formula, space group, case, functional, mean density of states in a window of roughly ±0.4 eV centred on E_F [states/eV per atom]
In₃AlAs₄, No. 166, "neutral Al-on-In antisite (Al(In)) (site 1 of 2), 32-atom host supercell", MVS, 0.388